crystal; method; remark; ΔE_f (vs. CH4(g), H2O(g), H2(g)) [eV]
cyclo-C(CH2CH3)(O)CHCHCHCH adsorbed on Mo(110); rev-vdW-DF2; this method missed its lab check; 4.25